Simulation summary

AgLaTi2O6 [R32] | r2SCAN | total magnetic moment per atom: 0.0 μ_B/atom
BaC2O4F2 [Ccce] | r2SCAN | computed bandgap energy: 6.2 eV